GaMoO3 (space group P2_1/m)
functional: r²SCAN+U+rVV10
net magnetic moment μ: 0.0 μB/atom

Zr3N4 (space group Pnma), neutral missing N atom
functional: r²SCAN
change in net magnetic moment per vacancy: 0.00 μB

PrIr3B2 (space group P6/mmm)
functional: r²SCAN
ρ: 14.83 g/cm3
energy above the convex hull of competing phases: 39 meV per atom
total DOS at the Fermi energy: 0.39 per eV per atom

BaCu2O2 (space group I4_1/amd)
functional: r²SCAN
shear elastic modulus: 23 GPa
Young's modulus: 62 GPa

Hf4SiN3 (space group P6_3/mmc)
functional: r²SCAN
cell volume per atom: 13 Å³/atom

(112)-oriented gamma-ZrH surface
functional: r²SCAN
vacuum work function: 2.9 eV

TiNb5C4 (space group C2/m)
functional: r²SCAN
enthalpy of formation: -0.7 eV/atom

ordered Ga0.25Al1.75O3 (space group R-3), Ga-site Na
functional: r²SCAN, against HSE06's band edges
deepest defect level measured from the nearest band edge: 2.47 eV

CaNi3P2 (space group C2/m)
functional: r²SCAN
enthalpy of formation: -0.8 eV/atom

Li4As2O7 (space group P-1)
functional: HSE
calculated minimum direct band gap: 6.09 eV
calculated SOC-corrected band gap: 6.05 eV
ρ: 3.16 g/cm3
energy above the convex hull of competing phases: -4 meV per atom

LuPtGa5 (space group P4/mmm)
functional: r²SCAN
enthalpy of formation: -0.6 eV/atom

La2Cd2Zn15 (space group R-3m)
functional: r²SCAN
enthalpy of formation: -0.3 eV/atom

Ga4NbO8 (space group C2/m)
functional: r²SCAN
enthalpy of formation: -2.2 eV/atom

Zr3Tc2Ag (space group P4/mmm)
functional: r²SCAN+rVV10
ρ: 8.67 g/cm3
energy above the convex hull of competing phases: -36 meV per atom
cohesive energy (E_coh): 6.08 eV/atom
total DOS at the Fermi energy: 0.61 per eV per atom

pyrochlore Y2Ti2O7
functional: the study of doping limits (r²SCAN, against HSE06's band edges)
p-type Fermi level limit above Ev: 1.56 eV
depth of the n-type pinning level below the bottom of the conduction band: 0.43 eV

Pb2MgO5 (space group Cmcm)
functional: HSE
HSE06 Fermi surface complexity factor for electrons: 1
me* (HSE06, lightest direction): 0.22 mₑ
HSE06 electron effective mass along the heaviest direction: 0.26 mₑ
min[E_CB2(k) − E_CB1(k)] for k near the CBM (HSE06): 2.04 eV
assured electron complexity factor (HSE06): 1
assured conduction-band density of states effective mass at the HSE06 level: 0.23 mₑ

orthorhombic ZnTa2O6
functional: HSE
calculated minimum direct band gap: 4.73 eV
observed: band gap = 4.36 eV

2H-AgCoO2 (space group P6_3/mmc)
functional: HSE
calculated energy gap: 2.8 eV

VCr (space group Pm-3m), (211) surface
functional: r²SCAN
vacuum work function: 4.0 eV

Sc3MgCo2 (space group P4/mmm), (001) surface
functional: r²SCAN
E_ads of H2O (r2SCAN): -0.79 eV
E_ads of NH3 (r2SCAN): -0.87 eV
E_ads(H2O) − E_ads(NH3) (r2SCAN): 0.084 eV

ZnNi9O10 (space group P-1)
functional: HSE
cell volume per atom: 9 Å³/atom

Fe3P (space group I-4)
functional: r²SCAN
enthalpy of formation: -0.3 eV/atom
observed: formation enthalpy = -163.2 kJ/mol, or -0.4228 eV/atom (298 K)

HfZrCoAs (space group P2_1/m)
functional: r²SCAN
shear elastic modulus: 85 GPa
Young's modulus: 213 GPa

Mn2Sn3O8 (space group P6_3mc), element: Li
functional: derived from the filling of voids (a learned potential's choice of filling)
theoretical specific capacity for lithium insertion: 22 mAh/g